Computed values

Compound & Case & Method & Remark & Thermochemical onset at 0 K [eV] \\
\hline
gas-phase dissociative ionization e⁻ + WF6(NMe3) → WF6⁺ + NMe3 + 2 e⁻ & - & r2SCAN-D4//ωB97X-D3(BJ) & not checked against measurements & 14.22 \\
the gas-phase dissociative ionization e⁻ + BMe2(NMe2) → BMe(NMe2) + CH3⁺ + 2 e⁻ & - & PBE0-D3(BJ)//ωB97X-D3(BJ) & not checked against measurements & 14.19 \\
gas-phase ion-pair process e⁻ + Ge(OH)$_2$ → Ge(OH)⁺ + OH⁻ + e⁻ & - & r2SCAN-D4//ωB97X-D3(BJ) & not checked against measurements & 9.82 \\
ionizing electron–SiH$_3$(NH$_2$) collision in the gas phase that yields the SiH$_3$ cation, a neutral NH$_2$ fragment and 2 free electrons & - & r2SCAN-D4//ωB97X-D3(BJ) & not checked against measurements & 12.39 \\
gas-phase dissociative electron attachment e⁻ + MoCp(OH) → MoCp + OH⁻ & - & B2GP-PLYP-D3(BJ)//ωB97X-D3(BJ) & not checked against measurements & 3.78 \\
ionizing electron–BH(NH$_2$)$_2$ collision in the gas phase that yields the BH(NH$_2$) cation, a neutral NH$_2$ fragment and 2 free electrons & - & CCSD(T)//ωB97X-D3(BJ) & not checked against measurements & 12.39 \\
dissociative electron attachment to gas-phase Ir(CO)$_2$(NO) producing Ir(CO)(NO)⁻ and CO & - & CCSD(T)//ωB97X-D3(BJ) & not checked against measurements; some of this molecule's thresholds have a large triples correction & 0.04 \\
gas-phase dissociative ionization e⁻ + NHtBu → tBu + NH⁺ + 2 e⁻ & parent molecule: tert-butylaminyl radical & CCSD(T)//ωB97X-D3(BJ) & not checked against measurements; a ground state's spin is unsure; spin-contaminated & 16.78 \\